trigonal InGa3Se2S2 (P3m1, no. 156) by PBE+D3(BJ) -> unit-cell edge length a 3.759 Å, lattice constant c 15.81 Å
orthorhombic ZrNiSi2 (Pmn21, no. 31) by PBEsol -> unit-cell edge length a 3.849 Å, cell parameter along the b axis 5.644 Å, lattice constant c 5.177 Å, ρ_calc 6.086 g cm⁻³, avg. NN distance r_NN 2.443 Å, minimum nearest-neighbour distance 2.344 Å